Simulation summary

amorphous GaZnO_x (Ga/Zn = 1/1), Ga atom (bonded to 4 O; 3.61 Å from the defect) at an O vacancy holding one H (charge +1; as H on metal; the missing O was bonded to 2 Ga and 1 Zn; nearest metals Zn at 1.9 Å, Ga at 2.0 Å, Ga at 3.1 Å, Zn at 3.3 Å and Zn at 3.5 Å)
functional: LAK on r²SCAN geometries
remark: such values missed their lab check; a learned potential made the glass; the sign means little, as η is near 1
⁷¹Ga NMR quadrupolar coupling parameter C_Q: 12.5 MHz

amorphous In-Ga-Zn oxide (In:Ga:Zn = 1:4:1), Ga atom (bonded to 5 O; 2.87 Å from the defect) at an O vacancy holding two H (charge 0; as two H on metals; the missing O was bonded to 1 In, 1 Ga and 1 Zn; nearest metals Zn at 2.1 Å, Ga at 2.2 Å, In at 2.6 Å, Ga at 2.8 Å and Zn at 3.1 Å)
functional: HSE06 on r²SCAN geometries
remark: such values missed their lab check; a learned potential made the glass
⁷¹Ga NMR quadrupolar coupling parameter C_Q: 23.8 MHz